Simulation summary

- PtMg₂Sr (R3m): SevenNet-l3i5 (machine-learned potential) energy of formation -0.5 eV/atom
- Al₃InSe₄ (P6₃mc), fixed InAl₃Te₄ cell: rVV10 (remark: without LO-TO splitting) top optical phonon 390 cm-1